crystal & case & theory & remark & result \\
\hline
bare Ru(0001) & reaction [C6H6N]* + HfCp2Me2 → Me* + [C6H6N]Hf(C5H5)2Me* (HfCp2Me2 = bis(cyclopentadienyl)dimethylhafnium) at a full inhibitor layer of aniline (bound by aniline → C6H6N* + ½ H2; 1.9 per nm²), less one molecule per cell,, 1.57 nm² cell & r2SCAN+rVV10 & not checked against measurements; from a constrained structure, not a true saddle & E$_{TS}$ − E(separated reactants) -0.80 eV; reaction barrier from the adsorbed state 0.82 eV \\
Co native oxide surface model: wurtzite CoO(0001), 5.7 OH/nm², all bridging & reaction C3H9OSi* + H2O → C3H10OSi + OH* at a full inhibitor layer of (dimethylamino)trimethylsilane (bound by SiMe3(NMe2) + H* → SiC3H9* + C2H7N; 2.8 per nm²), supercell area of 1.40 nm² & HSE06-D3(BJ)//r2SCAN+rVV10 & r2SCAN+rVV10 missed its lab check on layers' densities and losses; a higher saddle may lie on the way; the saddle may be that of another motion; the top comes before the co-reactant splits & E$_{TS}$ − E(separated reactants) 0.28 eV \\
hydroxylated ($\bar{1}$11) surface of monoclinic HfO$_{2}$ with terminal and bridging OH coverages of 2.3 and 2.3 nm⁻², respectively & reaction O-[C3H9Si]* + MoCl5 → O-MoCl4* + [C3H9Si]Cl at a full inhibitor layer of (dimethylamino)trimethylsilane (bound by SiMe3(NMe2) + H* → SiC3H9* + C2H7N; 3.1 per nm²), less one molecule per cell,, supercell area of 1.31 nm² & rev-vdW-DF2//r2SCAN+rVV10 & not checked against measurements; other bonds change too; the reference layer relaxed to a lower form & E$_{TS}$ − E(separated reactants) -0.23 eV; reaction barrier from the adsorbed state 0.73 eV; energy of the adsorbed products relative to the separated reactants -1.95 eV; reaction energy between isolated reactants and isolated products -1.76 eV \\
bare TiN(100) & reaction MoCl5 → MoCl4* + Cl* at a full inhibitor layer of ethanethiol (bound by EtSH → C2H5S* + ½ H2; 5.0 per nm²), less one molecule per cell,, 1.78 nm² cell & r2SCAN+rVV10 & not checked against measurements; from a constrained structure, not a true saddle & E$_{TS}$ − E(separated reactants) -3.00 eV; reaction barrier from the adsorbed state 0.71 eV; increase in TS energy caused by the inhibitor, relative to the uninhibited surface, each at its best site 2.63 eV \\
bare W(110) & reaction Mo(CO)6 → Mo(CO)5* + CO* at a full inhibitor layer of aniline (bound by aniline → C6H6N* + ½ H2; 2.7 per nm²), 1.48 nm² cell & r2SCAN+rVV10 & not checked against measurements; the top may be a constrained point on the way into the layer & E$_{TS}$ − E(separated reactants) -0.12 eV; increase in TS energy caused by the inhibitor, relative to the uninhibited surface, each at its best site 5.48 eV \\
amorphous SiO$_{2}$ with 4.1×10¹⁴ OH/cm² & reaction [C6H5O]* + Ru(tmm)(CO)3 → [C6H5O]Ru(tmm)(CO)2* + CO (Ru(tmm)(CO)3 = tricarbonyl(trimethylenemethane)ruthenium) at a full inhibitor layer of phenol (bound by phenol + OH* → C6H5O* + H2O; 4.1 per nm²), supercell area of 1.45 nm² & optB88-vdW//r2SCAN+rVV10 & not checked against measurements; from a constrained structure, not a true saddle; one patch of a glass that a learned potential made; the slab has a lower form & E$_{TS}$ − E(separated reactants) 3.87 eV; reaction barrier from the adsorbed state 4.60 eV \\
clean (110) facet of Mo & reaction Mo(CO)6 → Mo(CO)5* + CO* at a full inhibitor layer of butyltrihydroxysilane (bound by Si(nBu)(OH)3 → SiC4H11O3* + ½ H2; 5.2 per nm²), supercell area of 1.54 nm² & r2SCAN+rVV10 & not checked against measurements; an inhibitor lifts off the surface, over an unknown barrier; from a constrained structure, not a true saddle; includes a rearrangement of the surface; other bonds change too; the inhibitors move aside, over an unknown barrier; the reference layer relaxed to a lower form & E$_{TS}$ − E(separated reactants) 6.38 eV; reaction barrier from the adsorbed state 6.77 eV; increase in TS energy caused by the inhibitor, relative to the uninhibited surface, each at its best site 11.69 eV \\
clean (110) facet of Cu & reaction [C6H6N]* + MoCl5 → Cl* + [C6H6N]MoCl4* at a full inhibitor layer of aniline (bound by aniline → C6H6N* + ½ H2; 3.7 per nm²), supercell area of 1.08 nm² & optB88-vdW//r2SCAN+rVV10 & not checked against measurements; a lower path may exist; an unconfirmed saddle & E$_{TS}$ − E(separated reactants) -0.45 eV \\
distorted cubic TaN(100), bare & reaction HfCp(OMe)3 → C8H13HfO3* + H* (by C-H scission, with the H going to the surface's N; HfCp(OMe)3 = (cyclopentadienyl)trimethoxohafnium), supercell area of 1.54 nm² & RPBE//r2SCAN+rVV10 & r2SCAN+rVV10 missed its lab check on barriers; a structure isn't fully relaxed; its electronic state is in doubt; the ideal slab's distortion is peculiar to this cell & E$_{TS}$ − E(separated reactants) 0.43 eV \\
a-WO$_{3}$ surface (4.1 OH nm⁻²) representing the native oxide of tungsten & reaction MoCl5 → MoCl4* + Cl* at a full inhibitor layer of acetic acid (bound by AcOH + OH* → C2H3O2* + H2O; 3.4 per nm²), less one molecule per cell,, supercell area of 1.46 nm² & rev-vdW-DF2//r2SCAN+rVV10 & not checked against measurements; a higher saddle may lie on the way; an unconfirmed saddle; one patch of a glass that a learned potential made & E$_{TS}$ − E(separated reactants) -0.43 eV; reaction barrier from the adsorbed state 0.51 eV; increase in TS energy caused by the inhibitor, relative to the uninhibited surface, each at its best site 0.12 eV \\
amorphous Al$_{2}$O$_{3}$ with 7.2×10¹⁴ OH/cm² & reaction O-H* + MoCl5 → O-MoCl4* + HCl at a full inhibitor layer of phenylphosphonic acid (bound by PhPO3H2 + OH* → PC6H6O3* + H2O; 3.6 per nm²), supercell area of 1.11 nm² & r2SCAN+rVV10 & not checked against measurements; a higher saddle may lie on the way; one patch of a glass that a learned potential made; the slab has a lower form & E$_{TS}$ − E(separated reactants) 2.74 eV; reaction barrier from the adsorbed state 3.70 eV; increase in TS energy caused by the inhibitor, relative to the uninhibited surface, each at its best site 4.06 eV \\
clean (0001) facet of Co & reaction [C4H7O]* + MoCl5 → Cl* + [C4H7O]MoCl4* at a full inhibitor layer of butanal (bound by butanal → C4H7O* + ½ H2; 6.1 per nm²), supercell area of 1.47 nm² & optB88-vdW//r2SCAN+rVV10 & not checked against measurements; a structure isn't fully relaxed; the top may be a constrained point on the way into the layer; the true top may be higher & E$_{TS}$ − E(separated reactants) 2.59 eV \\